In2HfSiO7 (Cm) by PBEsol (remark: doubtful: it includes the strain energy of another functional's geometry) => energy of mixing from In2Hf2O7 and In2Si2O7 in the C2/m structure 0.309 meV/atom